{"formula": "monoclinic CaO12Sr3V4", "sg": "P2/m", "xc": "r²SCAN+U", "net magnetic moment μ [Bohr magnetons per atom]": 0.0}
{"formula": "triclinic Np3O9Rb", "sg": "P1", "xc": "r²SCAN+U", "net magnetic moment μ [Bohr magnetons per atom]": 0.0}
{"formula": "monoclinic Mn2PtS6", "sg": "C2/m", "xc": "r²SCAN+rVV10", "net magnetic moment μ [Bohr magnetons per atom]": 0.0}
{"formula": "hexagonal GdRh3Si2", "sg": "P6/mmm", "xc": "r2SCAN", "net magnetic moment μ [Bohr magnetons per atom]": 1.2}
{"formula": "Cs3AcF7", "sg": "Cm", "xc": "r2SCAN", "net magnetic moment μ [Bohr magnetons per atom]": 0.1}
{"formula": "trigonal Br6PuRbSr", "sg": "P-31c", "xc": "r²SCAN+U", "net magnetic moment μ [Bohr magnetons per atom]": 0.6}
{"formula": "YZr2Co2", "sg": "I4/mmm", "xc": "r2SCAN", "net magnetic moment μ [Bohr magnetons per atom]": 0.0}
{"formula": "rhombohedral MoNb2Se2Te4", "sg": "R3m", "xc": "r²SCAN+rVV10", "net magnetic moment μ [Bohr magnetons per atom]": 0.0}